[PBE0-D3(BJ)/SMD//B3LYP-D4] the aqueous cleavage of the Si-B bond of SiH2(OH)-BH3⁻ (a cluster model of boron-doped silicon) by F⁻ with NH4⁺, 3 further explicit waters, etchant at 1 mol/L, its parts already together, direct path with no adduct (remark: this method missed its lab check): Gibbs free energy of the reactant complex relative to the separated reactants at 25 °C = 19.4 kJ/mol, relative Gibbs energy of transition state 1 with respect to the separated reactants, 2 H transfers, at 25 °C = 116.5 kJ/mol, free energy at 25 °C of the 1st intermediate, before bond scission, taking the separated reactants as zero = 61.7 kJ/mol, free energy at 25 °C of the second activated complex (2 hydrogen transfers) relative to the sum of the individual reactant free energies = 65.9 kJ/mol, second-intermediate Gibbs free energy relative to the reactant asymptote, bond whole, 25 °C = 54.4 kJ/mol, Gibbs energy of the third transition state relative to the separated reactants (Si-F forms and Si-B breaks, 25 °C) = 68.1 kJ/mol
[ωB97M-V/SMD//B3LYP-D4] aqueous reaction Si(OH)3-NHSiH3 + F⁻ (Si–N cleavage, SiN_x cluster model), associative attack at 1 molar etchant, with 4 more water molecules included explicitly (remark: this method missed its lab check): Gibbs free energy of the reactant complex relative to the separated reactants at 25 °C = 12.2 kJ/mol, ΔG‡(TS1) vs. separated reactants (Si–F formation, 25 °C) = 36.1 kJ/mol, relative free energy ΔG of the adduct IM1 at 25 °C (separated reactants taken as zero) = 24.4 kJ/mol, G(TS2) − G(separated reactants) for H transfer at 25 °C = 58.8 kJ/mol, Gibbs energy ΔG of the 2nd intermediate (addition complex) relative to the infinitely separated reactants at 25 °C = 48.2 kJ/mol, Gibbs free energy of the third intermediate (adduct) relative to the separated reactants at 25 °C = 32.6 kJ/mol
[r2SCAN-D4/SMD//B3LYP-D4] Ge–Ge bond scission by HF2⁻ in water for the germanium model cluster Ge(GeH3)(OH)2–GeH3, without additional explicit water molecules, etchant 1 mol L⁻¹, associative route (remark: this method missed its lab check; with so few waters the separated reactants lie too high, so the etchant seems too reactive): Gibbs free energy of the reactant complex relative to the separated reactants at 25 °C = -2.9 kJ/mol, ΔG‡(TS1) vs. separated reactants (Ge–F formation, 25 °C) = 50.1 kJ/mol, relative free energy ΔG of the adduct IM1 at 25 °C (separated reactants taken as zero) = 18.5 kJ/mol, Gibbs energy of the 2nd intermediate with respect to the infinitely separated reactants at 25 °C (bond ruptured, new group attached to the centre) = 86.1 kJ/mol, TS3 Gibbs energy vs. free reactants (2 H transfers, 25 °C) = 84.6 kJ/mol, G(product complex) − G(separated reactants) at 25 °C = -22.7 kJ/mol
[LC-ωPBE-D3(BJ)/SMD//B3LYP-D4] wet-etch step in which aqueous NH2O⁻ cleaves the Ge-H bond of the Ge cluster model Ge(GeH3)3-H, explicit solvation by 3 extra waters, 1 molar etchant, direct channel, not via an adduct (remark: this method missed its lab check): Gibbs free energy of the reactant complex relative to the separated reactants at 25 °C = 24.2 kJ/mol, Gibbs energy of activation Δ‡G from separated reactants (germanium–oxygen bond formation, germanium–hydrogen bond cleavage and hydrogen transfer, T = 25 °C) = 126.4 kJ/mol, G(product complex) − G(separated reactants) at 25 °C = 46.0 kJ/mol
[PBE0-D3(BJ)/SMD//B3LYP-D4] cleavage of the Si–C bond of Si(OSiH3)(OH)2–CH3, a molecular model of a low-κ organosilicate dielectric, by a pair of HF molecules in water, associative mechanism, 3 additional explicit waters, preformed etchant complex at 1 mol/L (remark: this method missed its lab check): Gibbs free energy of the reactant complex relative to the separated reactants at 25 °C = 17.8 kJ/mol, Gibbs free energy of the first transition state (Si-F bond formation and 2 H transfers) relative to the separated reactants at 25 °C = 77.2 kJ/mol, ΔG(separated reactants → intermediate adduct) at 25 °C = 57.1 kJ/mol, ΔG(25 °C) for separated reactants → TS2 (2 H transfers accompanying Si–C cleavage) = 169.4 kJ/mol, G(product complex) − G(separated reactants) at 25 °C = -79.1 kJ/mol
[ωB97M-V/SMD//B3LYP-D4] Si–O bond cleavage in Si(OSiH3)F2-OSiH3 (a cluster model of SiO2) by HF2⁻ in aqueous solution, without additional explicit water molecules, etchant 1 mol L⁻¹, associative route (remark: this method missed its lab check; with so few waters the separated reactants lie too high, so the etchant seems too reactive): Gibbs free energy of the reactant complex relative to the separated reactants at 25 °C = 7.1 kJ/mol, ΔG‡(TS1) vs. separated reactants (Si–F formation, 25 °C) = 7.9 kJ/mol, relative free energy ΔG of the adduct IM1 at 25 °C (separated reactants taken as zero) = -13.8 kJ/mol, ΔG_TS2 (Si-F bond forming + H transfer, T = 25 °C, relative to the free reactants) = 54.1 kJ/mol, Gibbs energy ΔG of the 2nd intermediate (addition complex) relative to the infinitely separated reactants at 25 °C = -10.5 kJ/mol, Gibbs free energy of the third intermediate (adduct) relative to the separated reactants at 25 °C = -15.5 kJ/mol
[LC-ωPBE-D3(BJ)/SMD//B3LYP-D4] the aqueous cleavage of the Si-C bond of Si(OH)3-C2H5 (a cluster model of a low-k film, as made or after a plasma) by acid hydrolysis with H3O⁺, 3 further explicit waters, etchant at 1 mol/L, dissociative path (remark: this method missed its lab check; probably too high, as the hydronium must stay beside the bond): Gibbs free energy of the reactant complex relative to the separated reactants at 25 °C = 29.7 kJ/mol, Gibbs energy of the first transition state relative to the separated reactants (Si-C breaks and H transfer, 25 °C) = 173.4 kJ/mol, free-energy change at 25 °C from the separated reactants to the intermediate with the bond broken and the site left vacant = 134.7 kJ/mol, G(product complex) − G(separated reactants) at 25 °C = -53.5 kJ/mol
[r2SCAN-D4/SMD//B3LYP-D4] cleavage of the In–O bond of In(OH)2(H2O)–OSi(OH)3, a molecular model of indium silicate, by H2O2 in aqueous solution with retention of the O–O linkage, 1 M etchant, 3 more waters treated explicitly, bond from the metal to the incoming group forms first (remark: this method missed its lab check; includes the metal's uptake of water; the metal may hold too few waters; forms with a further bridge, which can be much lower, were left out): Gibbs free energy of the reactant complex relative to the separated reactants at 25 °C = -49.9 kJ/mol, ΔG‡(TS1) vs. separated reactants (In–O formation, 25 °C) = -22.9 kJ/mol, Gibbs free energy of the first intermediate (bond intact, new non-water ligand on the metal) relative to the separated reactants at 25 °C = -30.3 kJ/mol, free energy at 25 °C of the second activated complex (2 hydrogen transfers) relative to the sum of the individual reactant free energies = -35.6 kJ/mol, Gibbs free energy of the second intermediate (bond intact, new non-water ligand on the metal) relative to the separated reactants at 25 °C = -43.3 kJ/mol, TS3 Gibbs energy vs. free reactants (2 H transfers, 25 °C) = -26.0 kJ/mol